First-principles data

[DFT (r2SCAN)] amorphous 1:4:1 indium-gallium-zinc oxide, O atom (bonded to 1 In, 2 Ga and 1 Zn at 1.81 to 2.42 Å), defect-free quenched configuration #6 (remark: such values missed their lab check; a learned potential made the glass): NQCC C_Q for ¹⁷O = 4.09 MHz, electric field gradient asymmetry parameter = 0.86
[DFT (r2SCAN)] amorphous indium gallium oxide with an atomic In:Ga ratio of 1:2, O atom (bonded to 4 In at 2.10 to 2.29 Å), defect-free quenched configuration #5 (remark: such values missed their lab check; a learned potential made the glass): NQCC C_Q for ¹⁷O = -3.09 MHz, electric field gradient asymmetry parameter = 0.35
[LAK on r2SCAN geometries] amorphous Ga-Zn oxide (Ga:Zn = 2:1), O atom (bonded to 2 Ga; 2.53 Å from the defect) at an O vacancy (charge 0; the missing O was bonded to 2 Ga and 1 Zn; nearest metals Ga at 1.2 Å, Ga at 1.5 Å, Zn at 2.7 Å, Ga at 3.5 Å and Zn at 3.6 Å) (remark: such values missed their lab check; a learned potential made the glass; includes a lasting rearrangement of the glass; the sign means little, as η is near 1): NQCC C_Q for ¹⁷O = -4.58 MHz